Calculated properties

ordered Zn0.4Cd0.6S0.6Te0.4 (space group #160) was studied in HSE06, where its formation energy from the elements equals -0.68 eV atom⁻¹.
Ti2Ru3RhAl2 (space group #123) was studied in PBEsol, where its formation energy from the elements equals -0.84 eV atom⁻¹.
Within r2SCAN, ZnC4H4O4 (space group C2) is found to have a formation energy from the elements of -0.85 eV atom⁻¹.
MgIr2 (space group Fd-3m) was studied in MS0, where its formation energy from the elements equals -0.18 eV atom⁻¹.
Ba2Bi2O2S3 (space group #12) was studied in PBEsol, where its formation energy from the elements equals -1.59 eV atom⁻¹.
Within HSE06, ZrZn7 (space group #225) is found to have a formation energy from the elements of -0.05 eV atom⁻¹.
Within r2SCAN+rVV10, Cu3Sn (space group I4/mmm) is found to have a formation energy from the elements of 0.05 eV atom⁻¹. As measured, Cu3Sn (phase not stated) has a formation enthalpy of -8 kcal/mol (298 K).
Within PBEsol, La2AuSi (space group #38) is found to have a formation energy from the elements of -0.74 eV atom⁻¹.
Within rSCAN, NaGaS2 (space group #164) is found to have a formation energy from the elements of -1.03 eV atom⁻¹.
Within HSE06+D3(BJ), NbTiMoS6 (space group P3m1) is found to have a formation energy from the elements of -1.24 eV atom⁻¹.
BaO3 (space group #41) was studied in r2SCAN, where its formation energy from the elements equals -1.52 eV atom⁻¹.
Sr2MgWO6 (space group #2) was studied in WC (remark: doubtful: it includes the strain energy of another functional's geometry), where its formation energy from the elements equals -2.84 eV atom⁻¹.
BaAu2Ga2 (space group #139) was studied in vdW-DF-cx, where its formation energy from the elements equals -0.58 eV atom⁻¹.
ZrTaV2Ge2 (space group #99) was studied in PBEsol, where its formation energy from the elements equals -0.58 eV atom⁻¹.
ordered GaTe0.25Se0.25S0.5 (space group #8) was studied in PET-OMat-S+D3(BJ) (machine-learned potential), where its formation energy from the elements equals -0.55 eV atom⁻¹.
RbAgH2Br4 (space group #23) was studied in PBEsol+D3, where its formation energy from the elements equals -0.86 eV atom⁻¹.
CoNiCu10 (space group C2/m) was studied in SevenNet-l3i5 (machine-learned potential), where its formation energy from the elements equals 0.04 eV atom⁻¹.
LiH3S2 (space group #12) was studied in PBEsol+D3, where its formation energy from the elements equals -0.59 eV atom⁻¹.
KTlLi3I5 (space group Cm) was studied in PBEsol, where its formation energy from the elements equals -1.29 eV atom⁻¹.
Within PBEsol, In2GaP2Sb (space group #119) is found to have a formation energy from the elements of -0.14 eV atom⁻¹.
chalcopyrite CuAlSe2 was studied in PBEsol, where its formation energy from the elements equals -0.60 eV atom⁻¹.
Within SevenNet-l3i5 (machine-learned potential), Ti5Al (space group #65) is found to have a formation energy from the elements of -0.19 eV atom⁻¹.
Na2LiN9 (space group #12) was studied in r2SCAN, where its formation energy from the elements equals -0.13 eV atom⁻¹.
Au7Sn (space group #225) was studied in r2SCAN, where its formation energy from the elements equals 0.01 eV atom⁻¹.